DFT results

Within PBEsol on r2SCAN+rVV10 geometries, an unsupported (101) thin film of I41/amd anatase TiO2 with a thickness of 4 metal-atom layers (2 by 1 cell, each surface having taken up 2 HF for every 39 Å²) (remark: not checked against measurements; these methods wrongly put other TiO2 phases below rutile) is found to have an energy with respect to bulk rutile (P42/mnm) and gas-phase HF at 0 K of -188.9 meV per cation and an E_bulk(parent crystal) − E_bulk(rutile, P42/mnm) of -63.4 meV per cation.